When Rb₄Al₃InGa₂ (#44) is calculated with vdW-DF-cx (remark: doubtful: it includes the strain energy of another functional's geometry), the energy relative to the composition-weighted average of Rb₄Al₅In and Rb₄InGa₅ in their Imm2 forms is -20.04 meV per atom.